Computed values

The ligand transfer F* + Si(CH3)4 → CH3* + SiF(CH3)3, which hands CH3 to a top Al atom (originally bonded to 5 F) on (11-20) face of alpha-AlF3 (A = 1.39 nm² per surface cell) was studied in RPBE//r2SCAN+rVV10 (remark: r2SCAN+rVV10 missed its lab check on barriers), where its ΔE‡ relative to the adsorbed state equals 1.47 eV, its transition state energy with respect to the separated reactants equals 1.64 eV, its E_TS − E_products(ads) equals 1.16 eV and its overall activation barrier including product desorption (maximum energy increase from any state to a subsequent one) equals 1.64 eV.
Within HSE06, Au on Hf's site in monoclinic HfO2 in P21/c (net spin 1 μB at charge +2 and 0 μB at charge +1) (remark: such energies were too low in their lab check) is found to have a vertical emission energy for recombination of a conduction band electron with the defect in charge state +2 of 4.28 eV.